First-principles data

Formula  Symmetry  System  Method  Remark  V/N [Å3/atom]
RuPt₂AgAu₄  R3̄m  -  r2SCAN  -  17
Ga6TeSe2S3  P3m1  +1.5% uniaxial strain along [1-100]  PET-OMat-S+D3(BJ) (machine-learned potential)  -  24
Cu₂V₂Se₃S₃  Pm  uniaxial strain ε = +0.75% along [001]  rev-vdW-DF2  -  18
InAl₃Sb₂As₂  R3m  -  r2SCAN  -  27
Zr₂RuGe₂  P4/mbm  uniaxial strain ε = -0.5% along [110]  r²SCAN+SOC  -  17
Hf6Co4Cu5Au  Amm2  at 16 GPa  PBEsol  -  14
NaAgGaBO₄  I4̄  -  PBEsol  -  11
Pd4Cd3  R-3  -  PBEsol  -  16
Ta₄Au  I4/m  -  HSE06  -  18
Ag₈Al  I4/mmm  -  EAM (force field)  -  17
CoPtCu₅  Cm  (001) in-plane biaxial strain of +2%  EAM (force field)  -  12
Hf₂Ge  I4/mcm  uniaxial strain ε = +1.5% along [110]  HSE06  -  19
AgCuAl₂S₄  I4̄2m  (001) in-plane biaxial strain of +1%  HSE06  -  20
Ti₃Pb  Pm3̄m  -  r2SCAN  -  19
RbCuInF₆  P3̄1m  -  SevenNet-0 (machine-learned potential)  -  19
RbCuF₆  R3̄  -  r2SCAN  -  14
Cd₂Sn₂S₃Te  Cm  -  SevenNet-0 (machine-learned potential)  -  26
4H-SnS₂  P6₃mc  external pressure of 8 GPa  r²SCAN+rVV10  -  20
Ti₅Mg₂  C2/m  uniaxial strain ε = +2.25% along [010]  EAM (force field)  -  19
ScPt₂Zn₂  P4/mmm  -  r2SCAN  -  17
Cr₂Mn₃Al  P4/mmm  (100) in-plane biaxial strain of +1.5%  PBEsol  -  11
Ti₃VRu₂Si₄  Amm2  uniaxial strain ε = +3% along [010]  MACE-MPA-0 (machine-learned potential)  doubtful: it relaxed to a cell whose proportions differ from the given one's by over 8%  14
2H-SrNiO₃  -  external pressure of 3 GPa  r2SCAN  -  12
Zr₄Si₂CN  P3̄m1  -  PBEsol  -  15